α-KNO₃
functional: DFT-HSE06
calculated minimum direct energy gap: 5.12 eV

orthorhombic CsTmCdTe₃ [Cmcm, no. 63], structure from r2SCAN with the rVV10 vdW correction
functional: CAM-B3LYP
remark: 4f levels left out
calculated minimum direct energy gap: 4.79 eV
measured: band gap = 2.01 eV (orthorhombic)

B-type Sm₂O₃
functional: B3LYP
remark: 4f levels left out
calculated minimum direct energy gap: 5.74 eV
measured: Sm2O3 (B-form, C2/m): optical gap = 5.04 eV (film, 298 K, UV absorption edge)

orthorhombic Na₂ZnSn₂S₆ [Fdd2, no. 43], structure from r2SCAN with the rVV10 vdW correction
functional: QSGW
calculated minimum direct energy gap: 4.01 eV
measured: band gap = 2.71 eV (orthorhombic)